First-principles data

| Formula | Space group | Case | Theory | Remark | Result | measured |
|---|---|---|---|---|---|---|
| AlO₄Ta | C2/m | P atom occupying an O lattice site (P_O) (site 1 of 4), 1 of 24 replaced | PBEsol | - | energy of substitution 8.46 eV | - |
| Cd₂MgTe₄Zn | P1 | neutral Cd on the Mg site (Cd_Mg), pure-element reservoirs, 32-atom supercell | PET-OMAD-S+D3(BJ) (machine-learned potential) | - | E_f 0.93 eV | - |
| CSi₃ | P3m1 | - | TPSS | - | near-Fermi-level density of states (DOS, window half-width ≈ 0.4 eV) 0.193 states/eV per atom | - |
| Pt | - | (110) surface, d_slab = 4.2 Å | PBE | - | work function 5.33 eV | work function = 5.84 eV (single crystal, (110) face, field emission) |
| MoN₂Ti | P-6m2 | neutral vacancy on the Ti sublattice (V_Ti), 36-atom simulation cell | LDA | - | near-Fermi-level density of states (DOS, window half-width ≈ 0.4 eV) 0.313 states/eV per atom | - |
| AlInO₃ | R3c | - | MACE-MPA-0+D3(BJ) (machine-learned potential) | - | ΔEf -2.48 eV per atom | - |
| ClLi₄P | R-3m | (11-20) surface, d_slab = 8.4 Å | PBEsol | - | electron affinity (EA) 2.63 eV | - |
| AlGaP₂ | Cm | - | PET-MAD-S 1.6 (machine-learned potential) | - | volume 20.4 A^3/atom | - |
| As₂BaCuZn | I-4m2 | Ni atom occupying a Zn lattice site (Ni_Zn), 11.1% Ni doping | r2SCAN | - | near-Fermi-level density of states (DOS, window half-width ≈ 0.4 eV) 0.400 states/eV per atom | - |
| Rb2O | R-3m | (10-11) surface, 7.3 Å film | PBE | - | ionisation energy 1.83 eV | - |
| CrFeSi₂ | P2₁ | (001) surface, d_slab = 4.5 Å | PBEsol | - | mean nearest-neighbour distance 2.282 Å; distance between the top and bottom atomic planes of the slab 2.881 Å; minimum distance between any two atoms 2.258 Å | - |
| Cu₃Pt | Pm-3m | - | PBE | - | near-Fermi-level density of states (DOS, window half-width ≈ 0.4 eV) 0.412 states/eV per atom; intraband plasma frequency ωp (isotropic average) 6.490 eV; product of resistivity and electron mean free path, averaged over directions 9.110 10⁻¹⁶ Ω m²; mixing energy relative to Pt and Cu in the Fm-3m structure -135.7 meV/atom | - |
| Mg3ZnO4 | Pm-3m | Li substituting for Zn, 1 in 8 | PBEsol | - | unit cell dimension a 4.218 Å; average distance from the dopant site to its 6 nearest neighbors 2.151 Å; change in average atomic volume -0.668 % | - |
| CuPt-ordered AlAs₂Ga | - | (11-20) surface, d_slab = 8.0 Å | revPBE | - | electron affinity (EA) 4.00 eV | - |
| NiO₆Sr₂W | I4/m | Mo atom occupying a W lattice site (Mo_W), 1 of 4 replaced | PBEsol | - | net spin magnetic moment per cell 8 μB; largest local magnetic moment (spin contribution) 1.562 μB | - |
| γ-brass Au₅Cd₈ | - | Ag atom occupying an Au lattice site (Ag_Au) (13-fold site), 1 of 10 replaced | PBE | doubtful | near-Fermi-level density of states (DOS, window half-width ≈ 0.4 eV) 0.226 states/eV per atom | - |